{"compound": "tetragonal magnesium niobium antimonide (MgNb5Sb2)", "space_group": "P-4m2", "system": "spin-orbit: if heavy", "method": "Eliashberg theory (on r²SCAN's linear response, with PBEsol's spin-orbit correction)", "r2SCAN-based isotropic Migdal–Eliashberg critical temperature corrected for spin-orbit interaction where applicable [K]": 9.2, "anisotropic Eliashberg Tc (r2SCAN, with any spin-orbit correction) [K]": 9.7, "electron-phonon coupling constant": 0.94, "logarithmically averaged phonon energy ħω_log [meV]": 15.0, "electronic heat capacity coefficient calculated with r2SCAN, after any correction for spin-orbit interaction [mJ/(mol K²)]": 26.24, "intrinsic London penetration depth from r²SCAN, with any correction for spin-orbit coupling [nm]": 96}
{"compound": "Sc3CoC4", "space_group": "Immm", "system": "spin-orbit: if heavy", "method": "isotropic Eliashberg theory in r²SCAN", "r2SCAN-based isotropic Migdal–Eliashberg critical temperature corrected for spin-orbit interaction where applicable [K]": 0.5}
{"compound": "hexagonal lithium niobium oxide (Li2Nb3O6)", "space_group": "P6_3/mcm", "system": "spin-orbit: if heavy", "method": "isotropic Eliashberg theory in r²SCAN", "r2SCAN-based isotropic Migdal–Eliashberg critical temperature corrected for spin-orbit interaction where applicable [K]": 8.5}
{"compound": "hexagonal niobium aluminum boride (NbAlB4)", "space_group": "P6/mmm", "system": "spin-orbit: if heavy", "method": "isotropic Eliashberg theory in r²SCAN", "r2SCAN-based isotropic Migdal–Eliashberg critical temperature corrected for spin-orbit interaction where applicable [K]": 0.0}
{"compound": "trigonal Sc3Zr4Tc16Zn intermetallic", "space_group": "P3m1", "method": "isotropic Eliashberg theory in r²SCAN", "r2SCAN-based isotropic Migdal–Eliashberg critical temperature corrected for spin-orbit interaction where applicable [K]": 12.1}
{"compound": "orthorhombic lanthanum palladium sulfide (La5Pd4S)", "space_group": "Immm", "system": "spin-orbit: if heavy", "method": "isotropic Eliashberg theory in r²SCAN", "r2SCAN-based isotropic Migdal–Eliashberg critical temperature corrected for spin-orbit interaction where applicable [K]": 1.4}
{"compound": "orthorhombic scandium indium selenide (Sc2InSe4)", "space_group": "Cmcm", "method": "isotropic Eliashberg theory in r²SCAN", "r2SCAN-based isotropic Migdal–Eliashberg critical temperature corrected for spin-orbit interaction where applicable [K]": 0.0}
{"compound": "monoclinic Y3ON", "space_group": "C2/m", "system": "spin-orbit: if heavy", "method": "isotropic Eliashberg theory in r²SCAN", "r2SCAN-based isotropic Migdal–Eliashberg critical temperature corrected for spin-orbit interaction where applicable [K]": 0.3}
{"compound": "Ag", "space_group": "Fm-3m", "method": "isotropic Eliashberg theory in r²SCAN", "r2SCAN-based isotropic Migdal–Eliashberg critical temperature corrected for spin-orbit interaction where applicable [K]": 0.0}
{"compound": "monoclinic scandium oxide (Sc6O5)", "space_group": "C2/m", "system": "spin-orbit: if heavy", "method": "isotropic Eliashberg theory in r²SCAN", "r2SCAN-based isotropic Migdal–Eliashberg critical temperature corrected for spin-orbit interaction where applicable [K]": 9.1}
{"compound": "orthorhombic yttrium nickel boride (Y3Ni2B6)", "space_group": "Immm", "system": "spin-orbit: if heavy", "method": "isotropic Eliashberg theory in r²SCAN", "r2SCAN-based isotropic Migdal–Eliashberg critical temperature corrected for spin-orbit interaction where applicable [K]": 0.7}
{"compound": "hexagonal niobium rhenium silicide (NbReSi)", "space_group": "P-62m", "system": "spin-orbit: if heavy", "method": "Eliashberg theory (on r²SCAN's linear response, with PBEsol's spin-orbit correction)", "r2SCAN-based isotropic Migdal–Eliashberg critical temperature corrected for spin-orbit interaction where applicable [K]": 8.4, "anisotropic Eliashberg Tc (r2SCAN, with any spin-orbit correction) [K]": 9.2, "EPC constant λ (r2SCAN, SOC-corrected where applicable)": 0.86, "logarithmic moment ω_log of the Eliashberg spectral function at the r2SCAN level, after any spin-orbit correction [meV]": 16.9, "electronic heat capacity coefficient calculated with r2SCAN, after any correction for spin-orbit interaction [mJ/(mol K²)]": 9.08, "intrinsic London penetration depth from r²SCAN, with any correction for spin-orbit coupling [nm]": 101}
{"compound": "hexagonal lithium ruthenium silicide (Li2RuSi3)", "space_group": "P6_3/mmc", "system": "spin-orbit: if heavy", "method": "isotropic Eliashberg theory in r²SCAN", "r2SCAN-based isotropic Migdal–Eliashberg critical temperature corrected for spin-orbit interaction where applicable [K]": 20.3}